DFT results

## monoclinic LaSeO₃F in No. 11, (010) slab, 7.4 Å slab
PBEsol results
remark: doubtful: the cells may differ in a second way, such as a distortion that only some of them made, so their differences needn't come from the stated change
valence band maximum below the vacuum level: 6.62 eV